r²SCAN with semicore states run on amorphous gallium zinc oxide with an atomic Ga:Zn ratio of 5:1, Ga atom (bonded to 4 O at 1.83 to 1.94 Å), undefected host, quenched structure no. 7 (remark: such values missed their lab check; a learned potential made the glass) finished: C_Q (e²qQ/h) of ⁷¹Ga = -18.3 MHz
DFT (r2SCAN) run on amorphous indium gallium oxide with an atomic In:Ga ratio of 1:5, Ga atom (bonded to 4 O; 2.39 Å from the defect) at an O vacancy with one H 4.1 Å away (charge +1; as H on metal; the missing O was bonded to 3 Ga; the metals nearest to the vacant site are Ga at 2.2 Å, Ga at 2.6 Å, Ga at 2.9 Å, Ga at 3.1 Å and Ga at 3.1 Å) (remark: such values missed their lab check; a learned potential made the glass; the sign means little, as η is near 1) finished: C_Q (e²qQ/h) of ⁷¹Ga = -15.8 MHz, EFG asymmetry parameter η = 0.95
r²SCAN with semicore states run on amorphous Ga-Zn oxide (Ga:Zn = 2:1), Ga atom (bonded to 4 O at 1.82 to 1.99 Å), defect-free, quenched sample 4 (remark: such values missed their lab check; a learned potential made the glass) finished: C_Q (e²qQ/h) of ⁷¹Ga = 27.8 MHz
LAK on r²SCAN geometries run on non-crystalline Ga2O3, Ga atom (bonded to 5 O; 2.51 Å from the defect) at interstitial H (charge +1; as a hydroxyl; nearest metals Ga at 2.3 Å, Ga at 2.4 Å, Ga at 2.4 Å, Ga at 2.5 Å and Ga at 2.9 Å) (remark: such values missed their lab check; a learned potential made the glass) finished: C_Q (e²qQ/h) of ⁷¹Ga = -12.6 MHz
LAK on r²SCAN geometries run on amorphous gallium zinc oxide with an atomic Ga:Zn ratio of 1:1, Ga atom (bonded to 5 O at 1.88 to 2.08 Å), undefected host, quenched structure no. 6 (remark: such values missed their lab check; a learned potential made the glass) finished: C_Q (e²qQ/h) of ⁷¹Ga = -12.9 MHz
HSE06 on r²SCAN geometries run on amorphous oxide with a metal composition of In:Ga:Zn = 1:4:1, Ga atom (bonded to 5 O; 3.79 Å from the defect) at interstitial H (charge +1; as a hydroxyl; nearest metals Ga at 2.5 Å, Ga at 2.6 Å, Ga at 2.6 Å, Ga at 3.1 Å and Ga at 3.2 Å) (remark: such values missed their lab check; a learned potential made the glass) finished: C_Q (e²qQ/h) of ⁷¹Ga = 11.4 MHz
r²SCAN with semicore states run on amorphous In-Ga-Zn oxide (In:Ga:Zn = 3:2:1), Ga atom (bonded to 4 O at 1.82 to 1.87 Å) (the lower in coupling of 2 such), defect-free, quenched sample 4 (remark: such values missed their lab check; a learned potential made the glass) finished: C_Q (e²qQ/h) of ⁷¹Ga = -11.9 MHz
r²SCAN with semicore states run on amorphous oxide with a metal composition of In:Ga:Zn = 2:3:1, Ga atom (bonded to 4 O at 1.82 to 1.91 Å), undefected host, quenched structure no. 5 (remark: such values missed their lab check; a learned potential made the glass; the sign means little, as η is near 1) finished: C_Q (e²qQ/h) of ⁷¹Ga = 22.9 MHz
LAK on r²SCAN geometries run on amorphous indium gallium oxide with an atomic In:Ga ratio of 1:2, Ga atom (neighbours O at 1.88, 1.89, 1.93 and 2.16 Å; H at 1.61 Å; nearest metal In at 2.99 Å; 1.61 Å from the defect) at an O vacancy holding two H (charge 0; as two H on metals; the missing O was bonded to 3 Ga; nearest metals Ga at 1.9 Å, Ga at 2.3 Å, Ga at 2.7 Å, Ga at 3.0 Å and Ga at 3.3 Å) (remark: such values missed their lab check; a learned potential made the glass; includes a lasting rearrangement of the glass) finished: C_Q (e²qQ/h) of ⁷¹Ga = -18.6 MHz, EFG asymmetry parameter η = 0.55